First-principles data

Q: What does r2SCAN meta-GGA give for intermetallic Ni8CuAg (space group #83) (on the lattice of Pt8CuAg)?
A: The magnetic moment is 0.62 μB/atom.

Task: estimate the DFT-LDA result for Mn3AuN (space group P-4m2).
Answer: magnetic moment 0.00 μB/atom

Q: What does HSE06 hybrid DFT give for Co4Ni4N (space group I4/mmm)?
A: The magnetic moment is 1.19 μB/atom.

Task: estimate the rVV10 result for intermetallic TiFe4Ir (space group #216) (+2.4% uniaxial strain along [001]).
Answer: magnetic moment 1.21 μB/atom

Q: What does optB88-vdW give for intermetallic TiCu3 (space group #221)?
A: The magnetic moment is 0.34 μB/atom.

Task: estimate the DFT (PBEsol) result for SrCrSi4O10 (space group P4/ncc).
Answer: magnetic moment 0.25 μB/atom

Task: estimate the DFT (PBEsol) result for Au3C6KN6Ni (space group #149).
Answer: magnetic moment 0.12 μB/atom

Task: estimate the HSE06 hybrid DFT result for Mn2AlInN (manganese aluminum indium nitride) (space group #123).
Answer: magnetic moment 1.49 μB/atom